{"formula": "AuSnF8", "sg": "C2/m", "xc": "GGA-PBE", "net magnetization [Bohr magnetons per atom]": 0.00}
{"formula": "InSbTe3", "sg": "R3m", "xc": "HSE06+D3", "net magnetization [Bohr magnetons per atom]": 0.00}
{"formula": "C5H2NCl5", "sg": "Cm", "case": "no spin", "xc": "r²SCAN+D4", "theoretical bandgap [eV]": 3.37}
{"formula": "BaAuP", "sg": "P6_3/mmc", "xc": "GGA-PBE", "crystallographic density D_x [g/cm³]": 7.73, "decomposition energy (negative if stable) [meV per atom]": -115, "cohesion energy [eV per atom]": 3.73, "density of states at the Fermi energy [per eV per atom]": 0.10}